Simulation summary

palladium tin antimonide PdSnSb2 in Cmmm by HSE06 => electronic density of states near the Fermi level (within about 0.2 eV) 0.430 states/eV per atom, average Fermi velocity 8.330 10⁵ m/s